r2SCAN predicts that ZrTiMoCu in No. 216 has an interband part of Im ε(ω) at a photon energy of 3 eV of 20 and an interband part of Im ε(ω) at a photon energy of 5 eV of 9.9.

r2SCAN predicts that Ca₈Rh₂Ga in No. 8 has an average Bader charge of Ca of 1.14 e, an average Bader charge of Rh of -3.24 e and an average Bader charge of Ga of -2.64 e.